Calculated properties

crystal; system; functional; remark; result
reduced-density amorphous InGaZnO4 (ρ = 5.53 g cm⁻³); "In atom (neighbours O at 2.05, 2.07, 2.13, 2.13 and 2.17 Å; nearest metal Ga at 2.94 Å; 2.67 Å from the defect) at interstitial H (charge +1; as a hydroxyl; nearest metals In at 2.6 Å, In at 2.7 Å, Zn at 2.8 Å, Zn at 3.0 Å and In at 3.1 Å)"; LAK on r2SCAN geometries; "such values missed their lab check, which had only other elements; a learned potential made the glass"; "¹¹⁵In C_Q 218 MHz; electric-field-gradient (EFG) asymmetry η 0.30"
SiO* → O* + Si* on O-precovered Mo(110) (10.7 O atoms/nm²); in-plane cell area 1.12 nm²; harmonic transition-state theory on r2SCAN+rVV10//rev-vdW-DF2; "the same calculation in rev-vdW-DF2 missed its lab check on clean surfaces' barriers; the layer has a lower arrangement that the search missed; the saddle has no imaginary mode on a rigid slab; the layer rearranges into a higher form than its reference, and a lower one may exist; any barrier to entering the layer is left out"; log10 of the reactive sticking coefficient at 300 °C, neglecting site blocking by the layer 0.0
SiGe (F-43m) with Sb on 3.7% of the Si sites (8.7×10²⁰ cm⁻³); ordered alloy, periodic array of neutral dopants, at the undoped r2SCAN lattice, no spin-orbit coupling; LAK on r2SCAN geometries; not checked against measurements; "folding-corrected band slope dE/dk at the Fermi surface relative to the undoped band's 0.99; Bloch spectral weight of the unfolded band at the Fermi level E_F 98 %; Sb band character at E_F 5.3 %; wavefunction weight of the undoped band on the replaced atom at k_F 1.7 %"
isolated Al adatom on the bare TiN(100) surface; -; r2SCAN+rVV10; "this method missed its lab check on metal adatoms; the program warned about an electronic state"; E_ads (vs. isolated atom, negative = bound) -2.846 eV
Ru(CO)5 adsorbed on Ru(0001) with an H precoverage of 10.1 nm⁻²; in-plane cell area 1.59 nm²; rev-vdW-DF2; "a ligand is bound by another atom than usual; an adsorbed state may be short-lived; it may split as it lands; the search may have missed a lower arrangement of the layer"; "net atoms-in-molecules (AIM) charge of the adsorbate -1.09 e; ΔΦ (after minus before adsorption) 0.29 eV; harmonic ν_max of the adsorbate 2035 1/cm"
hydroxyl-covered monoclinic HfO2(-111) with OH densities of 2.3 nm⁻² (terminal) and 2.3 nm⁻² (bridging); intact adsorbed Hf(OMe)4, areal coverage of 0.76 per square nanometer; r2SCAN on r2SCAN+rVV10 geometries; a bond of the surface opens; adsorbate-induced vacuum level shift relative to the adsorbate-free surface -0.65 eV
low quartz (SiO2); platinum interstitial, charge +1, spin 1/2, about C2 symmetry, nucleus: O with 2 Si at 1.61 to 1.62 Å, 3.28 Å from the atom with the most spin, mean of 2 alike; r2SCAN on HSE06 geometries; in a test radical the isotropic part was over 25% off the all-electron value; "Fermi contact hyperfine coupling a_iso of ¹⁷O -0.72 MHz; A_dip(¹⁷O) (A∥ = A_iso + 2A_dip) -0.46 MHz"
β-Si3N4; oxygen interstitial paired with carbon on the nitrogen site, charge +2, spin 1/2, on the N site with 3 Si at a mean 1.73 Å, about C1 symmetry, nucleus: Si with 3 N at 1.70 to 1.72 Å and 1 C at 1.85 Å, 1.85 Å from the atom with the most spin; PBEsol on HSE06 geometries; the isotropic part lacks core polarization; "A_iso(²⁹Si) 28.5 MHz; ²⁹Si anisotropic hyperfine parameter b (with A∥ = a + 2b) 1.71 MHz"
4H-SiC; phosphorus on the silicon site paired with fluorine on the carbon site, 4H polytype, charge 0, C1 symmetry, atom: the defect's F, with 2 Si as neighbours; DFT-r2SCAN; -; "largest wavenumber from the one-atom partial Hessian (rest of the lattice frozen) 659 1/cm; Einstein wavenumber along the intermediate principal axis (all other atoms fixed) 249 1/cm; ν̃_E (softest axis, all other atoms fixed) 205 1/cm"
Li–Ti pair (neutral atoms, isolated); lowest electronic state found, unrestricted calculation; scalar-relativistic LDA; unlike r2SCAN's; "twice the total spin projection (2S_z) at 0.125 Å 1; twice the total spin projection (2S_z) at 1.1 Å 1; twice the total spin projection (2S_z) at 1.2 Å 1; twice the total spin projection (2S_z) at 1.3 Å 1"
gas-phase dissociation GeMe3(NCO)⁺ → GeMe2(NCO) + CH3⁺; -; ωB97M-V//ωB97X-D3(BJ); not checked against measurements; reaction energy for dissociation at 0 K 3.67 eV
F in place of one N atom in the top plane of the N-terminated ε-TaN(10-11) surface; -; RPBE on rescaled rev-vdW-DF2 geometries; "the same calculation in rev-vdW-DF2 missed its lab check on pure metals; metastable, as the impurity lies lower away from the site"; "substitution energy (F taken from gaseous HF minus ½ H2, N returned to gaseous NH3 minus 3/2 H2) 0.66 eV; impurity segregation energy, E(this site) − E(same site type 4.8 Å deep) -2.89 eV"
anatase-type TiO2 containing 1 oxygen vacancy and 2 Ti-site Lu for every 8 formula units; relaxed to zero stress, lowest-energy configuration sampled, SG P1, axes as in ideal anatase, a ≤ b; DFT-PBEsol; "not checked against measurements; the anatase cell is probably only metastable; the anatase cell is partly reconstructed"; "a-axis lattice constant 3.574 Å; lattice constant b 3.760 Å; c lattice parameter 10.471 Å; cell volume divided by the number of formula units 35.04 Å³; maximum absolute deviation of the lattice angles α, β, γ from 90° 3.9 °"
amorphous InGaZnO_x (In/Ga/Zn molar ratio 10/1/1); "O atom (bonded to 3 In and 1 Zn; 3.29 Å from the defect) at an O vacancy (charge 0; the missing O was bonded to 3 In; nearest metals In at 1.8 Å, In at 1.8 Å, In at 3.0 Å, In at 3.2 Å and In at 3.5 Å)"; DFT-r2SCAN; "such values missed their lab check; a learned potential made the glass"; "¹⁷O quadrupole coupling C_Q (eQV_zz/h) -2.44 MHz; electric-field-gradient (EFG) asymmetry η 0.38"
GaSb; hafnium on the gallium site; r2SCAN+rVV10 with HSE06 band edges; this method missed its lab check; maximum stable charge state 1 e
amorphous WO3 with an OH density of 4.1 nm⁻², as a model of native W oxide; "reaction [C2H3O2]* + Ru(tmm)(CO)3 → [C2H3O2]Ru(tmm)(CO)2* + CO (Ru(tmm)(CO)3 = tricarbonyl(trimethylenemethane)ruthenium) at a full inhibitor layer of acetic acid (bound by AcOH + OH* → C2H3O2* + H2O; 3.4 per nm²), less one molecule per cell,, A = 1.46 nm² per cell"; optB88-vdW//r2SCAN+rVV10; "not checked against measurements; one patch of a glass that a learned potential made"; "reaction energy before product desorption, relative to the separated reactants 0.48 eV; E(separated products) − E(separated reactants) 0.83 eV"